Crystal  Symmetry  Theory  Theoretical band gap [eV]
RbZr2(AsO4)3  R-3c  hybrid DFT (HSE06)  6.5
K$_2$PbSnCl$_6$  R3  hybrid DFT (HSE06)  3.8